DFT results

Q: What does r²SCAN+rVV10 give for the 180° domain wall on (10-10) in wurtzite Zn0.833Cd0.167O (the zigzag inversion boundary IDB*, one random arrangement of 216 sites) (remark: not checked against measurements)?
A: The domain wall energy is 165 mJ/m² and the mean areal energy barrier for flat-wall motion over one step is 237 mJ/m².

Q: What does r²SCAN+rVV10 give for the band of the antisymmetric N-H stretch of NH2 bonded to Si (2 modes per cell) on amorphous Si2N2O with 1.7 NH2/nm², 3.4 OH/nm² and 3.4 NH/nm² (1.2 nm² per periodic cell) (remark: such values missed their lab check in r2SCAN+rVV10; one small patch, and a learned potential made the glass)?
A: The harmonic freq. (intensity-weighted avg.) is 3602 1/cm, the band position with Morse anharmonic correction is 3445 1/cm and the vibrational wavenumber in the harmonic approximation with hydrogen exchanged for deuterium is 2655 1/cm.